Simulation summary

rhombohedral In₆GaPAs₆ (R3m, #160) by PET-OMAD-S (machine-learned potential) → lowest zone-center optical phonon frequency (negative if imaginary) 24.40 cm⁻¹
trigonal Cd₄Cu₄S₇Se (P3m1, #156) by DFT-r2SCAN → lowest zone-center optical phonon frequency (negative if imaginary) 16.87 cm⁻¹
tetragonal CoPtNi₂ (P4/mmm, #123) by DFT-r2SCAN → lowest zone-center optical phonon frequency (negative if imaginary) 151.5 cm⁻¹
cubic SnRuGe (F4̄3m, #216) by PET-OMat-S (machine-learned potential) → lowest zone-center optical phonon frequency (negative if imaginary) 126.8 cm⁻¹